Al₇Cu₁₆Zr₆ in No. 225
functional: r²SCAN
real dielectric function ε1(633 nm): -4.1
imaginary part of the relative permittivity at 633 nm: 22

TaNb in Fd-3m
functional: r²SCAN
real dielectric function ε1(633 nm): -1.7
imaginary part of the relative permittivity at 633 nm: 11

Mo₁₅Se₁₉ in No. 167
functional: r²SCAN
real dielectric function ε1(633 nm): 12
imaginary part of the relative permittivity at 633 nm: 8.4

Sn₃Zn₂Ba₂ in No. 63
functional: r²SCAN
real dielectric function ε1(633 nm): -0.52
imaginary part of the relative permittivity at 633 nm: 26

RuLa₂Sr in No. 160
functional: r²SCAN
real dielectric function ε1(633 nm): 1.2
imaginary part of the relative permittivity at 633 nm: 18

Al₅CuNi₆ in No. 71
functional: r²SCAN
real dielectric function ε1(633 nm): -2.7
imaginary part of the relative permittivity at 633 nm: 9.5

La2YRu in Cmcm
functional: r²SCAN
real dielectric function ε1(633 nm): 0.85
imaginary part of the relative permittivity at 633 nm: 20

GaAu₆La₂ in No. 164
functional: r²SCAN
real dielectric function ε1(633 nm): -9.6
imaginary part of the relative permittivity at 633 nm: 19